trigonal BaCdO2 in P3121, trigonal by r2SCAN → calculated direct band gap 2.09 eV
P63/mmc CaIn2P2(0001)/P-3m1 MgI2(0001) by r2SCAN+rVV10 → interface separation energy 0.411 J/m^2, minimum atom–atom distance between film and substrate 3.72 angstrom, interface dipole 0.494 eV
P-3m1 SnS2(0001) on F-43m BN(110) by r2SCAN+rVV10 → interface separation energy 0.281 J/m^2, minimum atom–atom distance between film and substrate 3.33 angstrom, interface dipole 0.0469 eV
InP/MgS0.625Se0.375 on InP(110) by HSE06 + spin-orbit coupling (remark: this method failed a lab check: barrier for electrons) → conduction-band edge of MgS0.625Se0.375 above that of InP 0.750 eV
Pmmn Cu3Sn(001) on I41/amd ThCl4(101) by r2SCAN+rVV10 with HSE06 band edges (remark: this method failed a lab check: a barrier's change between two metals on one substrate) → barrier height ΦBn 1.70 eV, barrier height ΦBp 3.38 eV
Al3Sc(111) deposited on orthorhombic perovskite-type LaScO3(100) by r2SCAN+rVV10 with HSE06 band edges → barrier height ΦBn 1.89 eV
NaTaO3–KTaO3 heterointerface on K0.5Ag0.5TaO3(001) by a dielectric-dependent hybrid + spin-orbit coupling → valence-band edge of NaTaO3 above that of KTaO3 0.00474 eV, calculated band gap Eg of NaTaO3 4.17 eV, calculated band gap Eg of KTaO3 3.81 eV
P63/mmc C(0001)/Fm-3m SnF3(100) by r2SCAN+rVV10 → minimum atom–atom distance between film and substrate 2.80 angstrom, interface dipole -0.350 eV
Pm-3m PdCu3(110) on I23 Bi12SiO20(110) by r2SCAN+rVV10 with HSE06 band edges (remark: this method failed a lab check: a barrier's change between two metals on one substrate) → barrier height ΦBn 1.08 eV, barrier height ΦBp 2.29 eV
C2/c Ta2O5(110)/I-42d MgGeAs2(101) junction by r2SCAN+rVV10 with HSE06 band edges → valence-band edge of Ta2O5 above that of MgGeAs2 -3.48 eV, conduction-band edge of Ta2O5 above that of MgGeAs2 -0.308 eV
Fm-3m GeTe(100)/Pm-3m BaSnO3(100), coincidence cell 3 by r2SCAN+rVV10 → interface separation energy 0.874 J/m^2, minimum atom–atom distance between film and substrate 1.96 angstrom, interface dipole 0.391 eV
R3m InSe(0001) on F-43m GaAs(111)A, fit 2 by r2SCAN+rVV10 → interface separation energy 0.367 J/m^2, minimum atom–atom distance between film and substrate 3.01 angstrom, interface dipole -0.247 eV
Fm-3m Cu(110)/R-3m NiBr2(0001) by r2SCAN+rVV10 (remark: this method failed a lab check: work of separation) → interface separation energy 0.718 J/m^2
Cmcm DyCl3(021)/Fd-3m Si(111) junction, coincidence cell 2 by r2SCAN+rVV10 with HSE06 band edges (remark: 4f levels left out) → valence-band edge of DyCl3 above that of Si -3.21 eV, conduction-band edge of DyCl3 above that of Si 0.455 eV
monolayer GaSe contacted by NiTe2 by r2SCAN+rVV10 with HSE06 band edges (remark: this method failed a lab check: a barrier's change between two contacts, against spectra) → barrier height ΦBn 1.17 eV, barrier height ΦBp 1.82 eV
tetragonal Bi5La8Te in I-4, tetragonal by r2SCAN → E_f -1.18 eV per atom